Computed values

Rb2CuAgH4 in Fddd by DFT-r2SCAN → splitting of the top two valence bands 0.00 eV
BaAl2Te4 in Cccm by r2SCAN+rVV10 → E_above_hull 0.0 meV atom⁻¹, atomization energy per atom 3.88 eV atom⁻¹, density ρ 4.72 g/cc, SOC-corrected formation energy -1.051 eV atom⁻¹
Na$_2$CaHgF$_6$ in R3, rhombohedral by r2SCAN shifted to the HSE06 gap → RI (long-wavelength limit) 1.48, optical dielectric constant 2.18, refractive index at a wavelength of 589 nm 1.49, birefringence in the long-wavelength limit 0.012, birefringence (λ = 589 nm) 0.013, constringence 55
Ge$_7$F$_{16}$ in Cc, monoclinic by r2SCAN+rVV10 shifted to the HSE06 gap → b-axis refractive index at 589 nm 1.69, refractive index n at 17° from [100] (λ = 589 nm) 1.72, refractive index at 589 nm at 17° to the c axis 1.74
Sc$_4$PbC$_2$Bi in P-6m2, hexagonal by DFT-r2SCAN → average interband dielectric loss factor ε″ over the 800–2500 nm band 23
W$_2$AlB in P6$_3$/mmc, hexagonal by DFT-r2SCAN → mean Bader effective charge Q$_B$ of W 0.10 e, mean Bader effective charge Q$_B$ of Al 0.96 e, mean Bader effective charge Q$_B$ of B -1.16 e
Y4Te3Se in R-3m by r2SCAN+rVV10 → theoretical bandgap energy 0.00 eV
TaBSe in R-3m, rhombohedral by DFT-HSE06 → theoretical band gap including spin-orbit coupling 0.00 eV